{"formula": "CsAgTe", "sg": "P4/nmm", "xc": "PET-OMAD-S (machine-learned potential)", "minimum optical phonon frequency ω_min at the Γ point (imaginary modes negative) [1/cm]": 15.94}
{"formula": "Cd₂Hg₂Se₅Zn", "sg": "R3m, rhombohedral", "case": "under biaxial strain of +1.2% in the (101̄0) plane", "xc": "DFT-PBEsol", "strain energy per atom [meV per atom]": 1.734, "mean in-plane normal stress in the tension-positive convention [GPa]": 0.866}
{"formula": "2H-S₂Sn", "sg": "P3̄m1, trigonal", "case": "-4.5% (0001) biaxial strain, out-of-plane dimension fixed", "xc": "r2SCAN+D3(BJ)", "average distance from each atom to its closest neighbor [Å]": 2.522, "shortest Sn nearest-neighbour distance [Å]": 2.522, "longest center-to-vertex distance in the Sn coordination polyhedron [Å]": 2.522}
{"formula": "κ-AlCCo₃", "xc": "DFT-PBEsol", "density [g/cm^3]": 7.199, "average distance from each atom to its closest neighbor [Å]": 1.992, "lattice parameter along the a axis [Å]": 3.679, "avg. NN distance at the Al site (12 neighbors) [Å]": 2.601}